Calculated properties

r²SCAN+rVV10 run on perovskite BaTiO3 with 1 La for Ba and 1 K for Ba in 8 formula units, lowest arrangement found, stress-free, space group Cm (remark: not checked against measurements) finished: share of O in the valence band edge = 0.99, share of Ti in the conduction band edge = 0.90, share of O in the conduction band edge = 0.08
LAK on r²SCAN geometries run on amorphous In-Ga-Zn-O (In:Ga:Zn = 4:1:1), O atom (neighbours Ga at 1.83 Å (which has 4 O), Zn at 1.95 Å (4 O), In at 2.08 Å (6 O); 1.52 Å from the defect) at an O vacancy (charge +2; the missing O was bonded to 2 In and 1 Ga; nearest metals Ga at 2.2 Å, In at 2.3 Å, In at 2.4 Å, Zn at 3.0 Å and In at 3.0 Å) (remark: such values missed their lab check; a learned potential made the glass; includes a lasting rearrangement of the glass) finished: quadrupole coupling C_Q of ¹⁷O = 4.24 MHz, field-gradient asymmetry η = 0.33
DLPNO-CCSD(T)/CBS//B3LYP-D4 plus ωB97M-V/SMD solvation run on the aqueous reaction HF + Si(OH)3(Si(OH)3) → SiH(OH)3 + SiF(OH)3, undissociated molecules at 1 mol/L in pure water, no explicit solvent (remark: checked against only a few measurements; the continuum hydrates HF too weakly) finished: Gibbs energy of reaction at 25 °C = -176.5 kJ/mol
HSE06 run on monoclinic gallium oxide, substitutional palladium impurity at the gallium site, charge 0, spin 1/2, on the Ga site with 6 O at a mean 2.00 Å, about C1 symmetry, nucleus: Pd with 6 O at 2.00 to 2.23 Å, part of the defect and with the most spin (remark: transition-metal guests' couplings missed their lab check; the orbital term is left out, and may be large) finished: axial ¹⁰⁵Pd hyperfine coupling b (A∥ = a + 2b) = -38.2 MHz
optB88-vdW//rev-vdW-DF2 run on CH2OH adsorbed on a (211) rhodium surface already carrying 1.7 ethylcyclopentadienyl ligands per square nanometer, surface cell area 1.78 nm² (remark: the same calculation in rev-vdW-DF2 missed its lab check on clean surfaces) finished: formation energy (against CH4(g), H2O(g) and H2(g)) = 0.60 eV
r²SCAN+rVV10 run on zero-bias MIM junction of FE Hf0.5Zr0.5O2(001) (Pca2_1) with Pd(110) on both sides, 8 cation planes in the ordered alloy film, lattice mismatch taken up by straining the fcc palladium, sharp-interface monodomain model, polarization relative to the cubic fluorite parent (remark: not checked against measurements; an electrode reconstructed) finished: out-of-plane zero-field polarization of the structure in the film's middle (counted from cubic fluorite) = 59.3 μC/cm², electric displacement field in the film's middle = 60.6 μC/cm², out-of-plane strain in the film's middle (relative to the bulk at the same in-plane lattice) = -0.3 %
HISS run on substitutional carbon (C_O) with additional hydrogen near the a-HfO2/a-InGaZnO4 heterointerface, a-InGaZnO4 side of interface 1, d = 3.1 Å (remark: one site in one model; one charge is only metastable; the glass itself may hold the carrier; includes a wider rearrangement of the stack; its depth differs with its charge; the same calculation in HSE06 missed its lab check) finished: transition level above valence band of amorphous InGaZnO4 (+2/+1) = 3.71 eV
rev-vdW-DF2 run on a 3-atom Al cluster on bare rutile TiO2(110), unreacted with the surface (remark: the same calculation in r2SCAN+rVV10 missed its lab check; an atom lies within the surface; the lowest form lies wholly beneath the top layer; the two forms lie at unlike depths, so it's no preference of shape; depends on the slab's thickness) finished: energy of the heaped or upright form less the flat-lying form = 2.27 eV
DD-RSH-CAM run on ordered Hf0.5Zr0.5O2 (P-1), substitutional rhenium impurity at the zirconium site, alloy with an ordered atomic arrangement finished: zero phonon line (hole capture at charge 0) = 3.36 eV, relaxation energy (hole capture at charge 0) = 1.46 eV, mean phonon energy (hole capture at charge 0) = 61 meV, lower bound on the Huang Rhys factor (hole capture at charge 0) = 24.1, classical barrier to nonradiative capture (hole capture at charge 0) = 0.62 eV, emission peak if radiative (hole capture at charge 0) = 1.90 eV
DD-r²SCAN run on alpha-quartz silica, interstitial boron, net magnetization 1 μB (q = +2), 0 μB (q = +1), metastable geometry for q = +2 (remark: one charge is never the lowest (negative U); such values missed their lab check) finished: vertical emission energy if radiative (electron capture at charge +2) = 5.11 eV, vertical photoionization energy (electron release from charge +1) = 9.79 eV, vertical emission energy if radiative (hole capture at charge +1) = 0.79 eV, vertical photoionization energy (hole release from charge +2) = 5.48 eV
harmonic transition-state theory on optB88-vdW//rev-vdW-DF2 run on reaction Al(CH3)3* → Al(CH3)2* + CH3* on Al-terminated θ-CuAl2(001) precovered with 3.8 (Cp) per nm², surface cell area 1.83 nm² (remark: the same calculation in rev-vdW-DF2 missed its lab check on clean surfaces' barriers; the surface itself rearranges; an adsorbed state may be short-lived; the barrier may be far too high, as the path may not begin at the reactant's lowest pose; the layer rearranges into a higher form than its reference, and a lower one may exist; the search may have missed a lower arrangement of the layer) finished: log10 of the backward rate constant in s⁻¹ (300 °C, per site at unit coverages) = 8.6
PBEsol run on Si(100)-(2×1), with one NH2 and one H on each dimer, and every NH2 on the same side of the row, band of the antisymmetric C-H stretch of CH3 bonded to N (the higher in wavenumber of 2 such; 3 modes per cell) at the reacting site after the step N-H* + Hf(NEtMe)4 → N-Hf(NEtMe)3* + HNEtMe, 1.2 nm² cell (remark: the product may have lower forms) finished: mean length of the stretching bonds = 1.105 Å
PBEsol ΔSCF on r²SCAN+rVV10 geometries run on pristine cobalt (0001) substrate, As atom (bonded to 3 H, and to Co of the surface) of intact adsorbed AsH3, areal coverage of 1.19 per square nanometer (remark: its lab check passed, but had no case like this; its calibration, in a metal, may not carry over; at best metastable, as a reacted form is lower) finished: core-level As 3d5/2 binding energy (from the Fermi level, calibrated to one measured line) = 42.35 eV
HSE06 ΔSCF on r²SCAN geometries run on amorphous In-Ga-Zn-O (In:Ga:Zn = 3:2:1), Ga atom (neighbours O at 1.82, 1.88 and 1.94 Å; H at 1.52 Å; nearest metal Zn at 2.77 Å; 1.52 Å from the defect) at an O vacancy holding one H (charge -1; as H on metal; the missing O was bonded to 1 In, 1 Ga and 1 Zn; nearest metals In at 1.7 Å, Ga at 1.8 Å, Ga at 2.7 Å, Ga at 3.1 Å and In at 3.7 Å) (remark: not checked against measurements; a learned potential made the glass; metals trap two of the electrons, and in HSE06 such forms are almost never as stable as charge +1; includes a lasting rearrangement of the glass; without the cell's charged background, about 0.2 eV higher per unit of positive charge) finished: core-level Ga 2p binding-energy shift (relative to its element's mean in the defect-free film) = 0.01 eV
RPBE//rev-vdW-DF2 run on the reaction SiH3OCH(CH2N(CH3)2)(CH3)* → SiH2OCH(CH2N(CH3)2)(CH3)* + H* on Ni(111) (remark: the path may rise further; it probably has a faster way to split; only an estimate, as no saddle converged) finished: energy of the transition state relative to the gas-phase reactant = 0.80 eV
r²SCAN+rVV10 run on isolated Al adatom at the A-type step (square microfacet) of Zr(0001) (remark: this method missed its lab check on metal adatoms; the slab's magnetism may be an artefact) finished: adsorption energy at the step's foot, from the free atom (negative if bound) = -4.454 eV